DFT results

According to harmonic transition-state theory on RPBE//rev-vdW-DF2, the reaction Mo(CH2CHCH2)Cp(CO)2* → Mo(CH2CHCH)Cp(CO)2* + H* on Mo(110) precovered with 4.6 H per nm² (1.75 nm² cell) (remark: may be too fast, as any rise to the separated fragments isn't counted) has a decadic logarithm of the reactive sticking coefficient at 300 °C in the absence of blocking by the layer of 0.0.
At the harmonic transition-state theory on r²SCAN+rVV10//rev-vdW-DF2 level, the reaction Ru(acac)3* → Ru(CH3C(O)CHC(CH2)O)(acac)2* + H* on Ru(10-11) (acac: acetylacetonate) (remark: the same calculation in rev-vdW-DF2 missed its lab check on barriers; the barrier may be far too high, as the path may not begin at the reactant's lowest pose) shows a log10 of the reaction probability per gas-surface collision at 300 °C of 0.0.
According to harmonic transition-state theory on RPBE//rev-vdW-DF2, the reaction Cu(acac)2* → Cu(acac)* + acac* on Al-terminated θ-CuAl2(001) precovered with 3.8 CH3 per nm² (1.83 nm² cell, acac: acetylacetonate) (remark: the barrier may be far too high, as the path may not begin at the reactant's lowest pose; the surface itself rearranges; the layer rearranges into a higher form than its reference, and a lower one may exist; the search may have missed a lower arrangement of the layer; an earlier saddle may be higher; may be too fast, as any rise to the separated fragments isn't counted) has a decadic logarithm of the reactive sticking coefficient at 300 °C in the absence of blocking by the layer of -2.1.
According to harmonic transition-state theory on RPBE//rev-vdW-DF2, the reaction CO2* → CO* + O* on Al/Ni-terminated NiAl(110) precovered with 4.3 CO per nm² (0.94 nm² cell) (remark: any barrier to entering the layer is left out; the saddle is mainly another motion than the bond's breaking) has a decadic logarithm of the reactive sticking coefficient at 300 °C in the absence of blocking by the layer of -9.0.
At the harmonic transition-state theory on r²SCAN+rVV10//rev-vdW-DF2 level, the dissociation of adsorbed CH₃OH into adsorbed CH₂OH and H on CH₂CHCH₂-precovered Rh(111) (3.0 CH₂CHCH₂ per nm²) (1.01 nm² cell) (remark: the same calculation in rev-vdW-DF2 missed its lab check on clean surfaces' barriers; any barrier to entering the layer is left out; the slab's lower magnetic state isn't used) shows a decadic logarithm of the reactive sticking coefficient at 300 °C in the absence of blocking by the layer of -2.9.
At the harmonic transition-state theory on rev-vdW-DF2 level, SiCl₄* → SiCl₃* + Cl* on N-precovered, Si-terminated tetragonal MoSi₂(112) (7.3 N/nm²) (1.24 nm² cell) (remark: this method missed its lab check on clean surfaces' barriers; the layer has a lower arrangement that the search missed; the surface itself rearranges; may include a further rebuilding of the surface) shows a decadic logarithm of the reactive sticking coefficient at 300 °C in the absence of blocking by the layer of -5.6.
At the harmonic transition-state theory on RPBE//rev-vdW-DF2 level, the reaction TiCpCl3* → TiCl3* + (Cp)* on Si-terminated C54-TiSi2(111) (remark: DFT didn't follow the whole path) shows a log10 of the reaction probability per gas-surface collision at 300 °C of -23.6.
At the harmonic transition-state theory on optB88-vdW//rev-vdW-DF2 level, the reaction Ir(MeCp)(chd)* → Ir(chd)* + (MeCp)* on Ir(111) precovered with 5.0 O per nm² (1.61 nm² cell, chd: 1,3-cyclohexadiene) (remark: the same calculation in rev-vdW-DF2 missed its lab check on clean surfaces' barriers; the barrier may be too high, as the path starts above the reactants' lowest state; any barrier to entering the layer is left out; DFT didn't follow the whole path; may be too fast, as any rise to the separated fragments isn't counted) shows a decadic logarithm of the reactive sticking coefficient at 300 °C in the absence of blocking by the layer of 0.0.